Simulation summary

1. ZrOSe (P4/nmm): HSE06 calculated energy gap 1.36 eV
2. cadmium orthotellurate (Cd₃TeO₆) (P2₁/c): an optimally tuned hybrid with spin-orbit coupling calculated energy gap 2.89 eV
3. Ca₂SrBr₆ (R3̄): HSE06 calculated energy gap 5.71 eV
4. Be₄ScNaP₄ (P3̄m1): r2SCAN calculated energy gap 0.00 eV
5. KCaInSb2 (I-4m2): HSEsol calculated energy gap 0.41 eV
6. GeSi₂O₆ (C2): PBE calculated energy gap 4.56 eV
7. hibonite (calcium hexaaluminate): HSE06 calculated energy gap 6.43 eV
8. strontium hexafluorosilicate (SrSiF₆) (F4̄3m): DD-RSH-CAM with spin-orbit coupling calculated energy gap 15.00 eV
9. rubidium germanium bromide (RbGeBr₃) (R3m): DD-r²SCANH with spin-orbit coupling calculated energy gap 1.61 eV; vs experiment: RbGeBr3 (perovskite): band gap = 2.74 eV
10. Be₃Ti₄Si₃ (Amm2): r2SCAN calculated energy gap 0.00 eV
11. Al₂Zn₃Se₆ (R3): HSE06 calculated energy gap 2.84 eV
12. ordered CsNaTe₀.₅Se₀.₅ (P4mm): HSE06 calculated energy gap 2.82 eV